Calculated properties

The Si primary knock-on atom (PKA) in SiC (space group No. 186) (4H stacking, struck atom on one of the non-equivalent sites with 4 C first neighbours, 0 K cell of 192 atoms, knock-on direction [0.71 0.07 -0.78 1], tilted 22° from the vector to a bonded neighbour, C atom 1.8 Å ahead along the recoil line and 0.7 Å off it) was studied in r²SCAN molecular dynamics (remark: not checked against measurements; run without spin, though a magnetic state lies lower), where its excess energy of the relaxed damaged cell over the undamaged cell following a recoil of 67.5 eV equals 24.60 eV.